Calculated properties

intermetallic ScHfCu2 (110) surface [P4/mmm], film thickness 4.5 Å
functional: PET-OMat-S (machine-learned potential)
surface energy per unit area: 1.34 J/m2

intermetallic Au3Bi (001) surface [Pmmn], film thickness 12.3 Å
functional: DFT-LDA
remark: doubtful: it includes the strain energy of another functional's geometry
surface energy per unit area: 0.58 J/m2

rock-salt CsCl [Fm-3m], (001) surface, 3.5 Å film
functional: PET-OMat-S (machine-learned potential)
surface energy per unit area: 0.10 J/m2

PdPTe [Cm], (010) surface, 3.6 Å film
functional: DFT-LDA
surface energy per unit area: 0.57 J/m2